Simulation summary

H4 Li1 N2 Na1 [Fdd2], (010) surface plane, film thickness 6.3 Å
functional: PBEsol+D3(BJ)
remark: doubtful: it includes the strain energy of another functional's geometry
surface energy γ: 0.40 J m⁻²

Co1 Fe1 [P2/c], (001) surface plane, film thickness 3.4 Å
functional: MEAM (force field)
remark: doubtful
surface energy γ: 2.33 J m⁻²